Calculated properties

compound  case  functional  remark  valence band maximum below the vacuum level [eV]
manganese(II) fluoride (MnF2)  nanosheet  GGA-PBE  -  5.80
InGaSSe  nanosheet, biaxially strained in plane by -1.5%  HSE06 hybrid DFT  doubtful  6.01
Sn2GeCdO4  nanosheet, at the lattice parameters of Sn2GeZnO4  r2SCAN meta-GGA  doubtful  4.50
BiAsS3  nanosheet  GGA-PBEsol  -  5.83